We ran r2SCAN + T-matrix and Boltzmann transport on a Ca-for-Si substitution in 3C-carborundum (F-43m) (charge +1, 3 unpaired electrons, no free-carrier scattering, 1e20 defects/cm³) (remark: this method missed its lab check on dopants that give free carriers; the defect's scattering is probably a little low; leaves out scattering by the defect's spin or reorientation; may not be converged in the phonon mesh) and found that its κL (300 K, boundary MFP 20 nm) is 28.6 W m-1 K-1, its κL (300 K, boundary MFP 100 nm) is 60.1 W m-1 K-1 and its κL (300 K, boundary MFP 1000 nm) is 92.7 W m-1 K-1.